Crystal	Symmetry	Method	Computed bandgap [eV]
BaMgO2	P3121	an optimally tuned hybrid with spin-orbit coupling	5.74